| compound | symmetry | case | theory | remark | result |
|---|---|---|---|---|---|
| BaO$_{6}$Ti$_{4}$ | P4/mmm | Hf$_{Ti}$ center (4-fold site), 1 of 12 replaced | DFT-HSE06 | - | density of states N(E) averaged over approximately E$_{F}$ ± 0.4 eV 0.223 states/eV per atom |
| Ag$_{2}$Al$_{7}$CaSr$_{2}$ | C2/m | neutral V$_{Sr}$ center, supercell size: 36 atoms | DFT-PBEsol | - | density of states N(E) averaged over approximately E$_{F}$ ± 0.4 eV 0.428 states/eV per atom |
| Au3Sn2Bi2 | C2/m | - | HISS | - | density of states N(E) averaged over approximately E$_{F}$ ± 0.4 eV 0.312 states/eV per atom |
| MgTiZn2 | P4/mmm | neutral Ti-on-Zn antisite, 32-atom cell | DFT-HSE06 | - | density of states N(E) averaged over approximately E$_{F}$ ± 0.4 eV 0.427 states/eV per atom |
| Ga$_{5}$HfIr$_{6}$ | Immm | neutral Ir$_{Ga}$ center (next to 4 Ga, 2 Hf and 8 Ir), supercell size: 24 atoms | DFT-PBEsol | - | density of states N(E) averaged over approximately E$_{F}$ ± 0.4 eV 0.394 states/eV per atom |
| PdSe (palladium(II) selenide) | R3m | neutral V$_{Se}$ center, supercell size: 30 atoms | DFT-r2SCAN | - | density of states N(E) averaged over approximately E$_{F}$ ± 0.4 eV 0.478 states/eV per atom |
| Ag$_{3}$Cu$_{4}$ | I4/mmm | Cd$_{Ag}$ center (12-fold site), 1 of 15 replaced | DFT-r2SCAN | - | density of states N(E) averaged over approximately E$_{F}$ ± 0.4 eV 0.276 states/eV per atom |
| Co$_{3}$PtSc$_{2}$ | R$\bar{3}$m | neutral V$_{Sc}$ center, supercell size: 24 atoms | DFT-r2SCAN | - | density of states N(E) averaged over approximately E$_{F}$ ± 0.4 eV 0.674 states/eV per atom; spin polarization ratio near the Fermi energy -50.28 %; total magnetic moment per cell 15.09 μB; max. atomic spin moment m$_{s}$ 1.752 μB |
| AlPd$_{5}$Sc$_{2}$ | Pbam | Pt$_{Pd}$ center (next to 2 Al, 7 Pd and 4 Sc), 1 of 20 replaced | DFT-PBEsol | - | density of states N(E) averaged over approximately E$_{F}$ ± 0.4 eV 0.522 states/eV per atom |
| La2Au3Al4Ge | C222 | Si substituting for Al (site 3 of 3), 1 in 12 | DFT-r2SCAN | - | density of states N(E) averaged over approximately E$_{F}$ ± 0.4 eV 0.360 states/eV per atom |
| FeNb$_{3}$Zr$_{2}$ | R$\bar{3}$m | Ta$_{Nb}$ center, 1 of 12 replaced | DFT (LDA) | - | density of states N(E) averaged over approximately E$_{F}$ ± 0.4 eV 0.932 states/eV per atom |
| CaSSeY | R3m | neutral V$_{Se}$ center, supercell size: 28 atoms | DFT-r2SCAN | - | density of states N(E) averaged over approximately E$_{F}$ ± 0.4 eV 0.372 states/eV per atom |
| Nb2WSi3C6 | P3m1 | neutral C vacancy (site 5 of 6), 48-atom cell | SG4 | - | density of states N(E) averaged over approximately E$_{F}$ ± 0.4 eV 0.314 states/eV per atom |
| TiCu4ZnAl2 | P4/mmm | neutral Al-on-Zn antisite, 32-atom cell | DFT-r2SCAN | - | density of states N(E) averaged over approximately E$_{F}$ ± 0.4 eV 0.377 states/eV per atom |
| Al$_{4}$AsGa$_{4}$N$_{7}$ | Cm | B$_{Al}$ center (site 1 of 4), 1 of 8 replaced | DFT-PBEsol | doubtful: this method may have relaxed the cell to another structure than the given one | density of states N(E) averaged over approximately E$_{F}$ ± 0.4 eV 0.053 states/eV per atom |
| AlCu$_{5}$P | P4/mmm | neutral H$_{i}$ center, supercell size: 28 atoms | DFT-HSE06 | - | density of states N(E) averaged over approximately E$_{F}$ ± 0.4 eV 0.208 states/eV per atom |